Computed values

[Boltzmann transport with scattering in proportion to the density of states (r2SCAN's bands fitted to HSE06's, with spin-orbit coupling)] Ag3Cu3Ta2Te8 (R3m), temperature: 600, bands: hse06, doping: 19: thermopower at n = 10¹⁹ cm⁻³ and T = 600 K with a scattering rate proportional to the density of states = -444 μV/K, Seebeck coefficient at 600 K and a hole concentration of 10¹⁹ cm⁻³ (scattering rate proportional to the DOS) = 270 μV/K
[Boltzmann transport with scattering in proportion to the density of states (r2SCAN's bands fitted to HSE06's, with spin-orbit coupling)] monoclinic Ru2GeSi (P21), temperature: 600, bands: hse06, doping: 19: thermopower at n = 10¹⁹ cm⁻³ and T = 600 K with a scattering rate proportional to the density of states = -144 μV/K, Seebeck coefficient at 600 K and a hole concentration of 10¹⁹ cm⁻³ (scattering rate proportional to the DOS) = 424 μV/K
[Boltzmann transport with scattering in proportion to the density of states (r2SCAN's bands fitted to HSE06's, with spin-orbit coupling)] trigonal Se3S (P3121), temperature: 600, bands: hse06, doping: 19: thermopower at n = 10¹⁹ cm⁻³ and T = 600 K with a scattering rate proportional to the density of states = -268 μV/K, Seebeck coefficient at 600 K and a hole concentration of 10¹⁹ cm⁻³ (scattering rate proportional to the DOS) = 440 μV/K
[Boltzmann transport with scattering in proportion to the density of states (r2SCAN's bands fitted to HSE06's, with spin-orbit coupling)] ZnSb2 (P41212), temperature: 600, bands: hse06, doping: 19: thermopower at n = 10¹⁹ cm⁻³ and T = 600 K with a scattering rate proportional to the density of states = -380 μV/K, Seebeck coefficient at 600 K and a hole concentration of 10¹⁹ cm⁻³ (scattering rate proportional to the DOS) = 281 μV/K
[Boltzmann transport with scattering in proportion to the density of states (r2SCAN's bands fitted to HSE06's, with spin-orbit coupling)] hexagonal MgBa3Te2S3 (P63/m), temperature: 600, bands: hse06, doping: 19: thermopower at n = 10¹⁹ cm⁻³ and T = 600 K with a scattering rate proportional to the density of states = -457 μV/K, Seebeck coefficient at 600 K and a hole concentration of 10¹⁹ cm⁻³ (scattering rate proportional to the DOS) = 442 μV/K
[scattering in proportion to the density of states in r2SCAN with spin-orbit coupling] monoclinic AgCuAsP3 (P21), temperature: 600, doping: 19: thermopower at n = 10¹⁹ cm⁻³ and T = 600 K with a scattering rate proportional to the density of states = -288 μV/K, Seebeck coefficient at 600 K and a hole concentration of 10¹⁹ cm⁻³ (scattering rate proportional to the DOS) = 402 μV/K
[Boltzmann transport with scattering in proportion to the density of states (r2SCAN's bands fitted to HSE06's, with spin-orbit coupling)] SrPb4Se5 (I4/m), temperature: 600, bands: hse06, doping: 19: thermopower at n = 10¹⁹ cm⁻³ and T = 600 K with a scattering rate proportional to the density of states = -306 μV/K, Seebeck coefficient at 600 K and a hole concentration of 10¹⁹ cm⁻³ (scattering rate proportional to the DOS) = 407 μV/K
[Boltzmann transport with scattering in proportion to the density of states (r2SCAN's bands fitted to HSE06's, with spin-orbit coupling)] CdZnSb4 (P212121), temperature: 600, bands: hse06, doping: 19: thermopower at n = 10¹⁹ cm⁻³ and T = 600 K with a scattering rate proportional to the density of states = -216 μV/K, Seebeck coefficient at 600 K and a hole concentration of 10¹⁹ cm⁻³ (scattering rate proportional to the DOS) = 297 μV/K
[Boltzmann transport with scattering in proportion to the density of states (r2SCAN's bands fitted to HSE06's, with spin-orbit coupling)] tetragonal InAgS2, temperature: 600, bands: hse06, doping: 19: thermopower at n = 10¹⁹ cm⁻³ and T = 600 K with a scattering rate proportional to the density of states = -123 μV/K, Seebeck coefficient at 600 K and a hole concentration of 10¹⁹ cm⁻³ (scattering rate proportional to the DOS) = 323 μV/K
[Boltzmann transport with scattering in proportion to the density of states (r2SCAN's bands fitted to HSE06's, with spin-orbit coupling)] monoclinic Zn13Sb10 (C2), temperature: 600, bands: hse06, doping: 19: thermopower at n = 10¹⁹ cm⁻³ and T = 600 K with a scattering rate proportional to the density of states = -270 μV/K, Seebeck coefficient at 600 K and a hole concentration of 10¹⁹ cm⁻³ (scattering rate proportional to the DOS) = 246 μV/K
[Boltzmann transport with scattering in proportion to the density of states (r2SCAN's bands fitted to HSE06's, with spin-orbit coupling)] tetragonal Ga4Tl2Te9 (P4/m), temperature: 600, bands: hse06, doping: 19: thermopower at n = 10¹⁹ cm⁻³ and T = 600 K with a scattering rate proportional to the density of states = -206 μV/K, Seebeck coefficient at 600 K and a hole concentration of 10¹⁹ cm⁻³ (scattering rate proportional to the DOS) = 384 μV/K